DFT results

Task: estimate the SOGGA result for an atomically thin sheet of TiHfSSe3 (C2/m) (1L) (remark: doubtful: it includes the strain energy of another functional's geometry).
Answer: formation energy -1.22 eV/atom

Q: What does GGA-PBEsol give for intermetallic Co2AgAl3 (110) (P4/mmm) (t_film = 8.0 Å)?
A: The average nearest-neighbor distance is 2.465 Å, the slab thickness d between the centres of the outermost atoms is 6.250 Å and the minimum distance between any two atoms is 2.352 Å.

Task: estimate the HSE12s result for the neutral point defect V_Se (site 2 of 3) in Y6ZnSe5 (yttrium zinc selenide) (C2/m) (36-atom supercell).
Answer: density of states N(E) averaged over approximately EF ± 0.4 eV 0.337 states/eV per atom

Task: estimate the HSE result for the neutral point defect V_Br (5-fold site) in Na2HgBr4 (sodium mercury bromide) (Cmmm) (28-atom supercell).
Answer: computed largest gap near EF 2.049 eV and computed gap between the highest occupied and lowest unoccupied levels 0.000 eV

Q: What does GGA-PBEsol give for an atomically thin sheet of Ti2ZrMoSe8 (titanium zirconium molybdenum selenide)?
A: The density of states N(E) averaged over approximately EF ± 0.4 eV is 0.482 states/eV per atom, the spin polarization around the Fermi energy is 4.10 % and the max. atomic spin moment ms is 0.487 μ_B.

Q: What does HSE give for a neutral Ag vacancy in Mg3La4Ag (P4/mmm) (32-atom cell)?
A: The density of states N(E) averaged over approximately EF ± 0.4 eV is 0.874 states/eV per atom.

Q: What does HSE give for the (110) face of K2Pd3Se4 (potassium palladium selenide) (Fmmm) (t_film = 8.2 Å) (remark: doubtful: it includes the strain energy of another functional's geometry)?
A: The surface formation energy is 0.81 J/m^2.

Task: estimate the GGA-PBEsol result for Mg2BaN2O8 (P-3).
Answer: average volume per atom 13.3 A^3/atom

Task: estimate the DFT-LDA result for AlBN2 (010) (Pc) (t_film = 11.3 Å) (remark: doubtful: it includes the strain energy of another functional's geometry).
Answer: surface formation energy 2.72 J/m^2

Task: estimate the r²SCAN result for Pd3CuGa2 (P4/mmm).
Answer: a 3.136 Å, unit-cell edge length c 8.551 Å, density 10.31 g/cm3, average nearest-neighbor distance 2.611 Å and minimum distance between any two atoms 2.585 Å

Q: What does HSE give for 6H-FeBaO3 (P6_3/mmc) (remark: doubtful: the cells may differ in a second way, such as a distortion that only some of them made, so their differences needn't come from the stated change)?
A: The density of states N(E) averaged over approximately EF ± 0.4 eV is 0.147 states/eV per atom, the spin polarization around the Fermi energy is 99.95 % and the max. atomic spin moment ms is 4.001 μ_B.

Task: estimate the r²SCAN result for the (001) surface of TaRhP (Pnma) (3.6 Å film).
Answer: average nearest-neighbor distance 2.365 Å, slab thickness d between the centres of the outermost atoms 2.120 Å and minimum distance between any two atoms 2.272 Å

Task: estimate the DFT-LDA result for the neutral point defect V_Te (site 3 of 8) in BiSb5SeTe8 (P1) (30-atom cell, chemical potentials of the pure elements) (remark: doubtful: it includes the strain energy of another functional's geometry).
Answer: energy of formation 1.89 eV

Q: What does GGA-PBEsol give for the (110) surface of BaMg3 (Fm-3m) (5.5 Å film)?
A: The work function φ is 2.62 eV.

Task: estimate the r²SCAN+SOC result for the point defect Ga_Si in Fe2La2GeSi (P4mm) (1/4 substitution).
Answer: substitution energy E_sub 0.99 eV

Q: What does r²SCAN give for C substituting for N in Al2NP (Pmc21) (1 in 16)?
A: The a is 3.433 Å, the length of lattice vector b is 6.106 Å, the unit-cell edge length c is 5.646 Å, the average bond length at the dopant site (4 nearest neighbors) is 1.948 Å and the volume change per atom is 0.314 %.